Computed values

We ran GGA-PBEsol on Pd6Au5In in P2/m (on the lattice of Pd6Au5Ag) and found that its density of states within about 0.4 eV of the Fermi level is 0.579 states/eV per atom, its shear modulus (Hill average) is 44.94 GPa, its Young's modulus (Hill average) is 125.2 GPa, its Poisson's ratio (Hill average) is 0.393, its longitudinal speed of sound in a polycrystal is 4.082 km/s and its transverse speed of sound in a polycrystal is 1.711 km/s.
When AuIn2 in Pnma (-2% biaxial strain in the (010) plane) is calculated with GGA-PBEsol, the density of states within about 0.4 eV of the Fermi level is 0.389 states/eV per atom and the mean in-plane stress, positive in tension is -1.480 GPa.
We ran r²SCAN+rVV10 on TaPt3Se8 (tantalum platinum selenide) in C2/m (4 GPa) and found that its density of states within about 0.4 eV of the Fermi level is 0.305 states/eV per atom.
We ran GGA-PBEsol on HfZrTiNi4As3P in Pm (-2% biaxial strain in the (001) plane) (remark: doubtful: the average over energy may be far from the value at the Fermi level itself, and can even change the other way) and found that its density of states within about 0.4 eV of the Fermi level is 0.402 states/eV per atom.
When Ge5Si5C4 in R3m (at 6 GPa) is calculated with r²SCAN, the density of states within about 0.4 eV of the Fermi level is 0.170 states/eV per atom.
We ran DFT-LDA on ordered WReS2.5Te1.5 in P3m1 (+2% (0001) biaxial strain, out-of-plane dimension fixed) and found that its density of states within about 0.4 eV of the Fermi level is 0.411 states/eV per atom.
We ran HSE on LaCeCu2Ge2 (lanthanum cerium copper germanide) in P-6m2 (at the lattice parameters of LaCeCu2Si2) and found that its density of states within about 0.4 eV of the Fermi level is 0.278 states/eV per atom, its spin polarisation near the Fermi level is 13.27 % and its largest spin moment on one atom is 0.999 μB.
When CaV2S4 in Pnma is calculated with r²SCAN (remark: doubtful: the average over energy may be far from the value at the Fermi level itself, and can even change the other way), the density of states within about 0.4 eV of the Fermi level is 0.470 states/eV per atom.
We ran r²SCAN+rVV10 on Ga2AlN2Sb in P6_3mc (remark: doubtful) and found that its density of states within about 0.4 eV of the Fermi level is 0.181 states/eV per atom.
When CoPdZrSi2 in F222 (F222 order) is calculated with HSE, the density of states within about 0.4 eV of the Fermi level is 0.400 states/eV per atom.
We ran BEEF-vdW on Fe5Co6In in Immm and found that its density of states within about 0.4 eV of the Fermi level is 0.782 states/eV per atom, its spin polarisation near the Fermi level is -59.44 % and its largest spin moment on one atom is 2.779 μB.
We ran v2-sregTM on FeGa in Pm-3m and found that its density of states within about 0.4 eV of the Fermi level is 1.061 states/eV per atom, its spin polarisation near the Fermi level is -69.27 % and its largest spin moment on one atom is 0.720 μB.
When CoNiV2Sb4 in P-3m1 is calculated with GGA-PBEsol, the density of states within about 0.4 eV of the Fermi level is 0.770 states/eV per atom.
When WCoGe in Pnma (on the lattice of TiCoGe) is calculated with r²SCAN, the density of states within about 0.4 eV of the Fermi level is 0.684 states/eV per atom.
We ran r²SCAN+rVV10 on Si8Ge3C3Sn2 in Pm and found that its density of states within about 0.4 eV of the Fermi level is 0.100 states/eV per atom.
We ran optB88-vdW on YBa2Ag3O6 (yttrium barium silver oxide) in P4/mmm (8 GPa) and found that its density of states within about 0.4 eV of the Fermi level is 0.105 states/eV per atom.
We ran BEEF-vdW on pentaniobium trisilicide in I4/mcm and found that its density of states within about 0.4 eV of the Fermi level is 0.436 states/eV per atom.
When B3 titanium(III) nitride is calculated with SCAN+rVV10, the density of states within about 0.4 eV of the Fermi level is 0.394 states/eV per atom and the energy relative to the WC type structure is -10.50 meV/atom.
We ran DFT-LDA on WTiMo2Se8 (tungsten titanium molybdenum selenide) in Imm2 and found that its density of states within about 0.4 eV of the Fermi level is 0.343 states/eV per atom.
We ran r²SCAN on Sc3P2Bi in P63/mmc (-1.5% uniaxial strain along [0001]) (remark: doubtful: the average over energy may be far from the value at the Fermi level itself, and can even change the other way) and found that its density of states within about 0.4 eV of the Fermi level is 0.350 states/eV per atom.
We ran rSCAN on tin ditelluride in Fd-3m and found that its density of states within about 0.4 eV of the Fermi level is 0.574 states/eV per atom.
We ran optB88-vdW on CrCu5 intermetallic in C2/m and found that its density of states within about 0.4 eV of the Fermi level is 0.457 states/eV per atom and its largest spin moment on one atom is 3.199 μB.
When Sn5Se6 (tin selenide) in R-3m (at the lattice parameters of Sn5Te6) is calculated with SCAN+rVV10, the density of states within about 0.4 eV of the Fermi level is 0.469 states/eV per atom.
When TiSn3SSe7 in Pm ((001) in-plane biaxial strain of -2.4%) is calculated with r²SCAN+D3(BJ), the density of states within about 0.4 eV of the Fermi level is 0.236 states/eV per atom, the energy relative to the unstrained cell is 11.74 meV/atom and the mean in-plane stress, positive in tension is -3.285 GPa.